| Compound | System | Method | Remark | Lattice thermal conductivity at 300 K (free paths limited by boundaries to 20 nm) [W/(m K)] | Lattice thermal conductivity at 300 K (free paths limited by boundaries to 100 nm) [W/(m K)] | Lattice thermal conductivity at 300 K (free paths limited by boundaries to 1000 nm) [W/(m K)] |
|---|---|---|---|---|---|---|
| 4H-SiC | point defect Fe_i, 4H, q = +2, n_def = 1×10²⁰ cm⁻³, without phonon-carrier scattering, isotropic average | HSE06 (partly with r2SCAN force constants) + T-matrix and Boltzmann transport | the same calculation in r2SCAN missed its lab check on dopants that give free carriers; the defect's scattering is probably a little low | 24.9 | 54.8 | 111 |